DFT results

intermetallic Sr3PdSn3Bi2 (space group P-62m, no. 189) by MACE-MPA-0 (machine-learned potential) -> lowest zone-center optical phonon frequency (negative if imaginary) 29.20 cm⁻¹
Y2TeS (space group R3m) by DFT (PBEsol) -> lowest zone-center optical phonon frequency (negative if imaginary) 127.8 cm⁻¹
Pd5PtGeSi2 (space group Amm2, no. 38) by DFT (PBEsol) -> lowest zone-center optical phonon frequency (negative if imaginary) 45.43 cm⁻¹
intermetallic Ir4Ni5 (space group I4/mmm, no. 139) by DFT (PBEsol) -> lowest zone-center optical phonon frequency (negative if imaginary) 128.0 cm⁻¹
Y2Sb (yttrium antimonide) (space group I4/mmm, no. 139) by DFT (PBEsol) -> lowest zone-center optical phonon frequency (negative if imaginary) 73.32 cm⁻¹
MoTi2Ge2Si4 (space group C222, no. 21) by PET-OMat-S (machine-learned potential) -> lowest zone-center optical phonon frequency (negative if imaginary) 130.0 cm⁻¹
intermetallic Sc3Mo4 (space group I4/mmm, no. 139) by DFT (PBEsol) -> lowest zone-center optical phonon frequency (negative if imaginary) 63.17 cm⁻¹
HfZrSeTe3 (space group Cm) by rVV10 -> lowest zone-center optical phonon frequency (negative if imaginary) 57.94 cm⁻¹
Sc3PdGe3 (scandium palladium germanide) (space group C2/m, no. 12) by MACE-MPA-0 (machine-learned potential) -> lowest zone-center optical phonon frequency (negative if imaginary) 60.29 cm⁻¹
SrAg4Ge2 (strontium silver germanide) (space group Cmmm, no. 65) by PET-OMat-S (machine-learned potential) -> lowest zone-center optical phonon frequency (negative if imaginary) 54.51 cm⁻¹
intermetallic SrPdZnSn2 (space group P4/nmm, no. 129) by DFT (PBEsol) -> lowest zone-center optical phonon frequency (negative if imaginary) 18.44 cm⁻¹
intermetallic Pd4Au4Ag (space group I4/mmm, no. 139) by PET-MAD-S 1.6 (machine-learned potential) -> lowest zone-center optical phonon frequency (negative if imaginary) 73.17 cm⁻¹
intermetallic AuCuNi3Sn2 (space group Cm, no. 8) by DFT (PBEsol) -> lowest zone-center optical phonon frequency (negative if imaginary) 56.68 cm⁻¹
Cs2Ge3Te5 (space group C2/m) by DFT (PBEsol) -> lowest zone-center optical phonon frequency (negative if imaginary) 21.58 cm⁻¹
CaPdBi (space group F-43m) by DFT (PBEsol) -> lowest zone-center optical phonon frequency (negative if imaginary) 101.7 cm⁻¹
Ag5Al2 (space group I4/mmm) by DFT (PBEsol) -> lowest zone-center optical phonon frequency (negative if imaginary) 61.55 cm⁻¹
intermetallic TaNb10 (space group C2/m, no. 12) by DFT (PBEsol) -> lowest zone-center optical phonon frequency (negative if imaginary) 76.91 cm⁻¹
Cd3MgSTe3 (space group R3m, no. 160) by DFT (PBEsol) -> lowest zone-center optical phonon frequency (negative if imaginary) 22.44 cm⁻¹
intermetallic Ta3VW2 (space group P4/mmm, no. 123) by PET-OMat-S (machine-learned potential) -> lowest zone-center optical phonon frequency (negative if imaginary) 62.62 cm⁻¹
Nb2TiVO8 (niobium titanium vanadium oxide) (space group Cmmm, no. 65) by CHGNet 0.3.0 (machine-learned potential) -> lowest zone-center optical phonon frequency (negative if imaginary) -63.21 cm⁻¹
intermetallic Pd8ZnIn2 (space group C2/m, no. 12) by DFT (PBEsol) -> lowest zone-center optical phonon frequency (negative if imaginary) 73.87 cm⁻¹
TiCrN (space group P4/nmm) by PET-OMat-S (machine-learned potential) -> lowest zone-center optical phonon frequency (negative if imaginary) 177.2 cm⁻¹
Sc5ZrN6 (space group C2/m) by DFT (PBEsol) -> lowest zone-center optical phonon frequency (negative if imaginary) 205.5 cm⁻¹
Zr2VSi2 (zirconium vanadium silicide) (space group P4/mbm, no. 127) by MACE-MPA-0 (machine-learned potential) -> lowest zone-center optical phonon frequency (negative if imaginary) 47.26 cm⁻¹